Formula, Space group, System, Method, Remark, Result
B1 PuSb(001) surface, -, 6.2-Å-thick slab, HSE06, -, average DOS within approximately ±0.2 eV of the Fermi level 0.089 states/eV per atom; spin polarization near EF 79.75 %; largest single-site spin moment (m_max) 4.889 μ_B
Bi2In3Ca(001) surface, "C2/c, No. 15", 17.9-Å-thick slab, HSE12, "doubtful: the cells may differ in a second way, such as a distortion that only some of them made, so their differences needn't come from the stated change", average DOS within approximately ±0.2 eV of the Fermi level 0.341 states/eV per atom
Nb2VC2, C2/m, "(001) surface, 16.5 Å film", r2SCAN, -, average DOS within approximately ±0.2 eV of the Fermi level 0.535 states/eV per atom
SnTi2, "Cmcm, No. 63", -, r2SCAN, -, average DOS within approximately ±0.2 eV of the Fermi level 1.102 states/eV per atom